rhombohedral BiSbSe2Te (space group R3m, no. 160), two-dimensional (2D) nanosheet, 2 monolayers; SevenNet-0+D3(BJ) (machine-learned potential); cleavage energy: 0.5 J/m²